Within transition-state theory on rev-vdW-DF2//r²SCAN+rVV10, the reaction Ru(PhEt)(Et-chd) → Ru(PhEt)* + Et-chd* (Ru(PhEt)(Et-chd) = (1-ethyl-1,4-cyclohexadiene)(ethylbenzene)ruthenium) at a full inhibitor layer of (dimethylamino)trimethylsilane (bound by SiMe3(NMe2) → SiC5H14N* + ½ H2; 1.9 per nm²) on bare ruthenium(0001) (1.57 nm² cell, gas at 10 Pa) (remark: not checked against measurements; a by-product's leaving isn't counted; a spectator ligand has slipped on or left its metal; from a constrained structure, not a true saddle; the inhibitors move aside, over an unknown barrier; with estimated vibrations) is found to have a log₁₀ of the net reaction rate per surface site (s⁻¹) at 150 °C, side reactions ignored of -27.9, a log₁₀ of the net reaction rate per surface site (s⁻¹) at 250 °C, side reactions ignored of -22.6 and a log₁₀ of the net reaction rate per surface site (s⁻¹) at 350 °C, side reactions ignored of -19.0.
The reaction O-TaCl4* + AlMe3 → O-TaMeCl3* + AlMe2Cl (ligand swap with a co-reactant; following O-H* + TaCl5 → O-TaCl4* + HCl; the grafted Ta is bonded to one O and one OH of the surface) on hydroxylated (101) surface of α-cristobalite SiO2, 4.9 OH nm⁻², all single silanols (1.63 nm² cell) was studied in transition-state theory on rev-vdW-DF2//r²SCAN+rVV10 (remark: not checked against measurements; the products lie above the transition state), where its log k (base 10, s⁻¹) referenced to the adsorbed state, T = 100 °C equals 7.9, its log k (base 10, s⁻¹) referenced to the adsorbed state, T = 200 °C equals 8.8, its log k (base 10, s⁻¹) referenced to the adsorbed state, T = 300 °C equals 9.3 and its log k (base 10, s⁻¹) referenced to the adsorbed state, T = 400 °C equals 9.7.
Within B2GP-PLYP-D3(BJ)//ωB97X-D3(BJ), the gas-phase dissociative ionization e⁻ + Rh(C2H4)(CO) → Rh(CO) + C2H4⁺ + 2 e⁻ (remark: not checked against measurements) is found to have a 0 K thermochemical threshold energy of 11.67 eV.
Within ωB97M-V/SMD//B3LYP-D4 with 12 explicit outer waters, the uncharged aqueous species [Mg(SO4)(H2O)5] (octahedral, singlet, ligand bound by 1 sulfuryl O; ligand, in any protonation state: sulfate) is found to have a net IAO charge on the outer-sphere waters of 0.12 e.
a Si dangling bond (backed by three N) near the interface of SiO2 on Si3N4 (6.8 Å into the amorphous Si3N4 from interface 1, Fermi level at the VBM of amorphous Si3N4, against H2 molecules) was studied in HISS (remark: one site in one model; not checked against measurements), where its defect formation energy from the H-passivated site, charge state +1 equals -2.55 eV.
Within optB88-vdW//rev-vdW-DF2, surface-bound SiI3CH3 on silicon-terminated NbSi2(10-12) (remark: the same calculation in rev-vdW-DF2 missed its lab check; an adsorbed state has a lower form, perhaps behind a barrier) is found to have an adsorption energy (negative values indicate binding) of -0.84 eV and a formation energy (gas-phase reference states: CH4, SiH4, HI, H2) of -2.85 eV.
Within CCSD(T)//ωB97X-D3(BJ), the gas-phase dissociative electron attachment e⁻ + n-C6H14 → CH3CHCH2CH2CH2CH3 + H⁻ (parent molecule: hexane) (remark: not checked against measurements) is found to have a 0 K thermochemical threshold energy of 3.46 eV.
Within r²SCAN + spin-orbit coupling + Boltzmann transport with a constant mean free path, α-La3Al11 (r2SCAN structure, axes a < b < c) (remark: the same calculation in r2SCAN missed its lab check; the mean Hall coefficient's sign depends on the scattering that is assumed) is found to have an initial slope dρ_H/dB of the ordinary Hall resistivity for B ∥ a at 295 K (negative if electron-like) of -2.87 ×10⁻¹⁰ m³/C, an ordinary RH (B ∥ b, B → 0, 295 K) of 0.013 ×10⁻¹⁰ m³/C, an ordinary Hall coefficient R0 in the low-field limit (T = 295 K, H ∥ c, negative for electrons) of 0.472 ×10⁻¹⁰ m³/C and an ordinary RH at 295 K (low-field limit, directional average, negative if electron-like) of -0.795 ×10⁻¹⁰ m³/C.
a single Cl atom inserted into amorphous Ta2N (mean over cells, without zero-point energy) was studied in RPBE on rescaled r²SCAN geometries (remark: not checked against measurements; a saddle's energy may be too low, if the glass itself settled; an unconverged hop may be higher; a cell of the glass isn't fully settled; for H in metallic glasses such barriers are mostly above the measured ones; a learned potential made the glass), where its activation energy Qp for permeation from gaseous Cl2 on a per-atom basis equals 3.09 eV.
Within r2SCAN, a Ga atom (neighbours O at 1.81, 1.91 and 1.96 Å; nearest metal Zn at 3.05 Å; 1.8 Å from the defect) with the most spin in its sphere at an O vacancy (charge +1; the missing O was bonded to 2 Ga and 1 Zn; nearest metals Ga at 1.8 Å, Zn at 2.0 Å, Ga at 2.6 Å, Ga at 3.0 Å and Zn at 3.5 Å) in amorphous InGaZnO4 cooled from the melt at 3 K/ps (remark: not checked against measurements; a learned potential made the glass; this method's Ga and In couplings were 30 to 70% too small in two measured radicals; the isotropic part lacks core polarization; this form is never the stable one in HSE06) is found to have a ⁶⁹Ga isotropic hyperfine coupling constant of 2638 MHz, a smallest-magnitude principal value of the ⁶⁹Ga hyperfine tensor of 2565 MHz, a ⁶⁹Ga hyperfine principal value (intermediate in magnitude) of 2566 MHz and a largest-magnitude principal value of the ⁶⁹Ga hyperfine tensor of 2781 MHz.
Within ωB97M-V//ωB97X-D3(BJ), the gas-phase dissociative electron attachment e⁻ + HfH(NMe2)3 → Hf(NMe2)3 + H⁻ (remark: not checked against measurements) is found to have a 0 K thermochemical threshold energy of 2.87 eV.
Within harmonic transition-state theory on RPBE//rev-vdW-DF2, CH3NH* dissociation to CH3N* + H* on the CoAl(110) surface exposing both Al and Co is found to have a log10 kf(200 °C) in s⁻¹ of 8.9, a log10 kf(300 °C) in s⁻¹ of 9.6, a log10 kf(400 °C) in s⁻¹ of 10.2 and a 300 °C reverse rate constant per site at unit coverages, log10(k/s⁻¹) of 2.4.